- Rb2VNbO6 in Fm-3m: r²SCAN E_f -2.46 eV/atom
- ordered LiTa₀.₅Nb₀.₅O₃ in R3̄, no. 148: r²SCAN (remark: doubtful: it includes the strain energy of another functional's geometry) E_f -2.90 eV/atom
- ordered YTa₀.₅Nb₀.₅O₄ in P2, no. 3: SevenNet-0 (machine-learned potential) E_f -3.21 eV/atom
- A15 Zr3Au in Pm-3n: DFT-LDA E_f -0.41 eV/atom
- ordered Cd₀.₃₇₅Zn₀.₆₂₅S₀.₆₂₅Se₀.₃₇₅ in Cm, no. 8: SevenNet-0 (machine-learned potential) E_f -0.70 eV/atom
- LiNb₂O₅ in Cmcm, no. 63: DFT-LDA E_f -2.92 eV/atom
- Mg2Sb2O7 in C2/m: SevenNet-0 (machine-learned potential) E_f -1.85 eV/atom
- Ba₂PbTiO₆ in P4mm, no. 99: WC (remark: doubtful: it includes the strain energy of another functional's geometry) E_f -2.46 eV/atom